Calculated properties

According to HSE06 hybrid DFT, antisite Sb on the Zn sublattice in CaZn2Sb2 in P-3m1 (remark: further charges may be stable) has a trap level E_t − E_v (1+/1-) of 0.39 eV and a trap depth E_c − E_t (1+/1-) of 0.11 eV.